DFT results

r2SCAN+rVV10 predicts that a surface Mo atom (bonded to O and 10 Mo, and to Cl of the adsorbate; 1.1 Å below the adsorbate-free surface's top heavy atom; one of 2 alike) beside intact adsorbed AlCl3 on Mo(110), with half a layer of O in threefold hollows (2×1) (coverage 0.89 per nm²) (remark: at best metastable, as a reacted form is lower) has a length of the Mo–O bond of 2.25 Å, a smallest bond length d(Mo–Mo) of 2.55 Å, an upper end of the Mo–Mo bond-length range of 3.30 Å and a Mo–Cl bond length to the adsorbate of 2.77 Å.